Calculated properties

compound; space group; system; functional; remark; result
Si2CN4; Aea2; uniaxial strain ∥ [100]: +2.4%; r2SCAN; -; "strain energy 3.413 meV atom⁻¹; σ (uniaxial, tension positive) 3.489 GPa"
BaSi2; P6/mmm; -3% biaxial strain in the (11-20) plane, other dimensions held; M06-SX; doubtful; strain energy 20.96 meV atom⁻¹
scheelite-type CaMoO4; I41/a; (110) biaxial strain, ε = +3%; PBEsol; -; "strain energy 9.061 meV atom⁻¹; mean in-plane normal stress in the tension-positive convention 3.657 GPa"
Mg2CdHgS2Se2; Pmm2; (010) plane strained biaxially by +3%, remaining dimensions unchanged; LDA; -; "strain energy 16.64 meV atom⁻¹; mean in-plane normal stress in the tension-positive convention 3.491 GPa"
In5GaAsPSb4; Cm; uniaxial strain ∥ [100]: +1%; BEEF-vdW; -; "strain energy 0.422 meV atom⁻¹; σ (uniaxial, tension positive) 0.425 GPa"
ordered MgS0.25Se0.75; Pm-3m; uniaxial strain ∥ [110]: -0.8%; r2SCAN; -; "strain energy 0.499 meV atom⁻¹; σ (uniaxial, tension positive) -0.991 GPa"
lead oxide (PbO2); I4/m; uniaxial strain ∥ [110]: -3%; PBEsol; -; "strain energy 1.447 meV atom⁻¹; σ (uniaxial, tension positive) -0.896 GPa"
Cd4Zn3S5Te2; R3m; (0001) plane strained biaxially by +1%, remaining dimensions unchanged; Stillinger-Weber (force field); -; "strain energy 2.889 meV atom⁻¹; mean in-plane normal stress in the tension-positive convention 1.816 GPa"
TeS2; R-3m; (0001) biaxial strain, ε = -3%; PET-OMAD-S+D3(BJ) (machine-learned potential); doubtful: it relaxed to a cell whose proportions differ from the given one's by over 8%; "strain energy 11.42 meV atom⁻¹; mean in-plane normal stress in the tension-positive convention -2.805 GPa"
lithium strontium silver oxide (LiSr2AgO4); P4/mmm; +3% strain along the [001] axis, no transverse cell relaxation; rVV10; -; "strain energy 6.089 meV atom⁻¹; σ (uniaxial, tension positive) 4.469 GPa"
GeC; R-3m; (0001) plane strained biaxially by -1.5%, remaining dimensions unchanged; SCAN+rVV10; -; "strain energy 8.473 meV atom⁻¹; mean in-plane normal stress in the tension-positive convention -7.768 GPa"
BaCa3S4; Cmmm; +3% shear strain between [001] and [100]; r2SCAN; -; "strain energy 3.564 meV atom⁻¹; τ 1.488 GPa"